DFT results

Y₂Ge₂Bi in P4/mbm, Sn-on-Bi substitution, 1-in-6 replacement by PBEsol → mean density of states in a window of roughly ±0.4 eV centred on E_F 0.542 states/eV per atom
BaCu6As2 in P4/mmm, Ge substituting for As, 25% Ge by optB88-vdW → mean density of states in a window of roughly ±0.4 eV centred on E_F 0.330 states/eV per atom
GdCuGe in P6₃/mmc, Sn-on-Ge substitution, 1-in-8 replacement by r2SCAN → mean density of states in a window of roughly ±0.4 eV centred on E_F 0.300 states/eV per atom, spin polarization around the Fermi energy 41.55 %, total spin magnetic moment of the cell 56.62 μ_B, largest atomic spin magnetic moment 6.822 μ_B
LaZrGe in P4/nmm by PBEsol → mean density of states in a window of roughly ±0.4 eV centred on E_F 1.202 states/eV per atom
Sr₅Ga₂Sn in Fmmm, neutral Ga vacancy, simulation box of 32 atoms by LDA → mean density of states in a window of roughly ±0.4 eV centred on E_F 0.827 states/eV per atom
Ru₃Cu₈ in C2/m by LDA → mean density of states in a window of roughly ±0.4 eV centred on E_F 0.990 states/eV per atom
ZrAuAl2 in P4/mmm by PBEsol → mean density of states in a window of roughly ±0.4 eV centred on E_F 0.398 states/eV per atom
Ni₅Cu₂Au₂ in Immm by r2SCAN → mean density of states in a window of roughly ±0.4 eV centred on E_F 0.962 states/eV per atom, spin polarization around the Fermi energy -64.29 %, largest atomic spin magnetic moment 0.592 μ_B